Simulation summary

Formula, Space group, Case, Method, Remark, Result
CrRu6Ga4Al, Immm, -, r2SCAN, -, cell volume per atom 13.4 A^3/atom
NiAs2S4, Pbam, -, r2SCAN+rVV10, -, cell volume per atom 21.8 A^3/atom
VSb₂Se₇, C2/m, -, r2SCAN+rVV10, -, heat of formation -0.24 eV per atom
Na₂RuTaO₆ (sodium ruthenium tantalum oxide), P2₁/c, (201) face, r2SCAN, -, E_surf 1.08 J/m2
BeThN2, I-42d, -, r2SCAN, -, magnetic moment 0.00 μB per atom
NiB₁₂ (nickel boride), R3̄m, -, r2SCAN, -, magnetic moment 0.00 μB per atom
LaMnHfO₅ (lanthanum manganese hafnium oxide), P2₁, -, r2SCAN+U, -, magnetic moment 0.00 μB per atom
AgAuF₅ (silver gold fluoride), C2, -, r2SCAN+rVV10, -, heat of formation -1.23 eV per atom
Hf₂WO₇ (hafnium tungsten oxide), P1̄, -, r2SCAN, -, theoretical minimum direct energy gap 3.40 eV
Al₂VO₄ (aluminum vanadium oxide), Imma, -, HSE06, -, theoretical bandgap 2.49 eV
LiZn₂ScS₄ (lithium zinc scandium sulfide), P3m1, -, r2SCAN, -, heat of formation -1.47 eV per atom
Ti-Cu-Al compound Ti₅Cu₈Al₃, Pm3̄m, -, r2SCAN, -, B_0 146 GPa
RbLi(NO₃)₂, P2₁, -, derived from DFT (r2SCAN), -, E_g (r2SCAN starting point of G0W0) 3.79 eV
Fe-Co-Pd compound Fe₂CoPd, Fm3̄m, -, r2SCAN, -, heat of formation -0.01 eV per atom
Ti-Cr-Al compound Ti₁₇CrAl₆, Amm2, "double counting: fixed, bands: pbesol, kelvin: 600", PBEsol+DMFT at 600 K with a fixed double counting, -, "proportion of states on the magnetic ions at the poorer edge of the DMFT band gap, defined as 0 if the gap is absent or set by a broad band 0.00 %"
Sr8Ru4WTeO24, C2/m, (10-1) surface, r2SCAN, -, E_surf 1.01 J/m2
Cu5Ti5Ta4VO25, P21, -, r2SCAN, -, heat of formation -2.60 eV per atom
ZrTaV₂Se₆ (zirconium tantalum vanadium selenide), R3, -, r2SCAN+rVV10, -, heat of formation -1.15 eV per atom
Co₂Pd₂Te (cobalt palladium telluride), Fdd2, -, PBEsol, -, ρ_calc 10.59 g/cc; electronic density of states at the Fermi level N(E_F) 1.10 per eV per atom
LiCaSbS, P4/nmm, -, r2SCAN, -, magnetic moment 0.00 μB per atom
Ni5Si, Cmmm, -, r2SCAN, -, heat of formation -0.26 eV per atom
BiTeS₄, C2, -, r2SCAN+rVV10, -, ρ_calc 4.74 g/cc; decomposition energy ΔE_d (compound minus competing phases) 56 meV atom⁻¹; atomization energy per atom 3.03 eV per atom
Sc2VON2, P3m1, -, r2SCAN, the magnetic order is undecided, site magnetic moment (max.) 1.78 Bohr magnetons; saturation magnetization 0.00 T
Sc₃Se₃S, P2₁/m, -, r2SCAN+rVV10, -, cell volume per atom 21.8 A^3/atom